Computed values

At the RPBE//rev-vdW-DF2 level, the elementary step *Zn(C2H5) + *H → *Zn + *C2H6 over Mo(110) (remark: this method puts whole depositions too far uphill) shows a reaction energy for separately adsorbed reactants and products of 0.08 eV.

According to optB88-vdW//r²SCAN+rVV10, the reaction [C4H9S]* + HfCp(OMe)3 → OMe* + [C4H9S]Hf(C5H5)(OMe)2 (HfCp(OMe)3 = (cyclopentadienyl)trimethoxohafnium) at a full inhibitor layer of butanethiol (bound by BuSH → C4H9S* + ½ H2; 5.7 per nm²), less one molecule per cell, on bare Ru(0001) (1.57 nm² cell) (remark: not checked against measurements; the separated products may be too high) has an overall reaction energy, separated reactants to separated products of 2.01 eV.

At the HSE06-D3(BJ)//r²SCAN+rVV10 level, the reaction O-[C3H9Si]* + Ru(acac)3 → O-Ru(acac)2* + [C3H9Si]acac (Ru(acac)3 = tris(acetylacetonato)ruthenium) at a full inhibitor layer of (dimethylamino)trimethylsilane (bound by SiMe3(NMe2) + H* → SiC3H9* + C2H7N; 0.7 per nm²) on methylated amorphous SiO2 (a model of SiOCH), with 2.8 Si-CH3 and 1.4 OH per nm² (1.45 nm² cell) (remark: not checked against measurements; one patch of a glass that a learned potential made; the slab may have a lower form) shows an adsorbed-product state energy with respect to the isolated reactants of 1.00 eV and an overall reaction energy, separated reactants to separated products of 1.95 eV.

At the rev-vdW-DF2 level, the reaction Rh(acac)3* → Rh(CH3C(O)CHC(CH2)O)(acac)2* + H* on Rh(111) precovered with 15.9 Si per nm² (1.57 nm² cell, acac: acetylacetonate) (remark: this method puts whole depositions too far uphill) shows a reaction energy for separately adsorbed reactants and products of -1.49 eV.

At the RPBE//rev-vdW-DF2 level, the reaction NH3* + Cl* → NH2* + HCl* on Si-terminated C54-TiSi2(111) (remark: not checked against measurements) shows a reaction energy for separately adsorbed reactants and products of 0.61 eV.

At the rev-vdW-DF2//r²SCAN+rVV10 level, the etch step (*Si)2(*SiCl)Si• + HF(g) → (*Si)2(*SiCl)SiF + H(g) (the dangling bond taking F from HF) on Si(100)-(2×1), with one Cl on each dimer atom (1.18 nm² cell) (remark: not checked against measurements) shows an overall reaction energy (isolated reactants to isolated products) of 0.36 eV.

At the r²SCAN+rVV10 level, the reaction Cl* + H* → HCl(g) (recombinative desorption) at the two atoms of one dimer (Si-Cl and Si-H) on otherwise clean Si0.5Ge0.5(001)-2×1, strained to the lattice of Si (−2.0%) (2.36 nm² cell) (remark: not checked against measurements; one random arrangement of the alloy) shows an energy change of reaction, final state = separated products of 2.83 eV.

At the optB88-vdW//rev-vdW-DF2 level, the reaction H2* → 2 H* on Si-terminated tetragonal MoSi2(112) precovered with 3.2 CH per nm² (1.24 nm² cell) (remark: not checked against measurements) shows a reaction energy for separately adsorbed reactants and products of -1.32 eV.